Mn solute at the fcc Ir Σ3 (112)[1-10] STGB, substituting for Ir, 5.52 solute atoms per nm² by DFT-LDA -> magnetic moment at the Mn solute site 2.15 Bohr magnetons